Simulation summary

amorphous In-Ga-Zn oxide (In:Ga:Zn = 5:1:6), O atom (bonded to 1 Ga and 3 Zn; 2.69 Å from the defect) at interstitial H (charge +1; as a hydroxyl; nearest metals Zn at 2.4 Å, Zn at 2.5 Å, In at 2.5 Å, Zn at 2.5 Å and Ga at 2.6 Å); LAK on r2SCAN geometries (remark: such values missed their lab check; a learned potential made the glass); ¹⁷O quadrupole coupling C_Q (eQV_zz/h): -2.68 MHz